Calculations on an interstitial Ta atom (Ta$_{i}$) in diamond cubic Si (charge +2, spin 3/2, about Td symmetry, nucleus: Si with 4 Si at 2.35 to 2.44 Å and 1 Ta at 2.79 Å, 2.79 Å from the atom with the most spin, mean of 6 alike) with HSE06 (remark: sensitive to the k-mesh; the isotropic part lacks core polarization) yield a principal ²⁹Si hyperfine value (smallest in size) of 2.78 MHz, a principal ²⁹Si hyperfine value (middle in size) of 3.51 MHz and a principal ²⁹Si hyperfine value (largest in size) of -11.5 MHz.